Computed values

According to r²SCAN, Mg15Hf (P-6m2) has a spectral width of the hyperbolic regime of 0.00 eV and a mean ε2 over 800–2500 nm (interband only, no Drude term) of 82.